Computed values

## rhombohedral RbCN (No. 160)
r²SCAN results
energy of formation: -0.41 eV/atom
measured: RbCN (Fm-3m): formation enthalpy -117 kJ/mol (298.15 K)

## tetragonal Fe3Co4Cu (No. 123)
PBEsol results
energy of formation: 0.03 eV/atom

## cubic NbCo2 (No. 227)
PET-OMat-S (machine-learned potential) results
energy of formation: -0.15 eV/atom
measured: formation enthalpy -13.7 kcal/mol (298 K)

## monoclinic Ba3SrCa4Si4 (No. 6)
PBEsol results
energy of formation: -0.45 eV/atom